DFT results

- TaWMoSi6 in Cm: SevenNet-0 (machine-learned potential) K0 200 GPa
- potassium hexabromoselenate in Fm-3m, -2% strain applied along the [111] axis: PBE strain energy 0.860 meV atom⁻¹, uniaxial stress (tension positive) -0.359 GPa